DFT results

According to HSE06, an added N atom (bonded to 1 N at 1.16 Å and 1 Zn at 2.21 Å with an angle of 126°; 0.7 Å into the amorphous Al2O3 from the interface) at an O vacancy with 2 N in place of 2 O beside it (charge +5; spin moment 1 μB; 0.9 Å into the amorphous Al2O3 from the interface) in a stack of amorphous InGaZn₄O₇ capped with amorphous Al₂O₃ (remark: one small model of the interface; includes a wider rearrangement of the stack; atoms move off their sites) has an IAO partial charge on N in the ground state of -0.22 e.

At the HSE06 level, an N atom (bonded to 3 Si at 1.75 to 1.77 Å; 5.9 Å from the defect's centre; 0.9 Å into the 4H-SiC from the interface) at interstitial H (charge -1; 3.5 Å into the amorphous SiO2 from the interface) in a stack of nitrided SiO2 on 4H-SiC(11-20) (remark: one small model of the interface) shows an IAO partial charge on N in the ground state of -1.08 e.

According to HSE06, an N atom (bonded to 1 H at 1.00 Å and 3 Ga at 1.95 to 1.96 Å; bonded to the added H; 3.8 Å into the GaN from the interface at the N face (000-1) of GaN) at interstitial H (charge +1; 2.8 Å into the GaN from the interface at the N face (000-1) of GaN) in a stack of coherent epitaxial film of Al₀.₂₅Ga₀.₇₅N on the (0001) surface of GaN (remark: one small model of the interface; the alloy is an ordered stand-in) has an IAO partial charge on N in the ground state of -0.79 e.

According to HSE06, an N atom (bonded to 2 Si at 1.73 to 1.74 Å and 1 Ga at 1.88 Å; 0.0 Å from the defect's centre; 1.1 Å into the amorphous Si3N4 from the interface at the metal face (0001) of Al0.25Ga0.75N) at an N dangling bond (backed by two Si and one Ga) (charge -1; 1.1 Å into the amorphous Si3N4 from the interface at the metal face (0001) of Al0.25Ga0.75N) in a stack of slab of Al₀.₂₅Ga₀.₇₅N with Si₃N₄-covered polar faces (remark: one small model of the interface) has an IAO partial charge on N in the ground state of -1.08 e.

According to HSE06, an N atom (bonded to 2 Si at 1.65 to 1.66 Å with an angle of 142°; 3.3 Å from the defect's centre; 2.1 Å into the amorphous Si3N4 from the interface at the N face (000-1) of GaN) at an N vacancy (charge +1; 5.3 Å into the amorphous Si3N4 from the interface at the N face (000-1) of GaN) in a stack of slab of GaN with Si₃N₄-covered polar faces (remark: one small model of the interface; includes a wider rearrangement of the stack; atoms move off their sites; a bond of the stack has broken) has an IAO partial charge on N in the ground state of -1.16 e.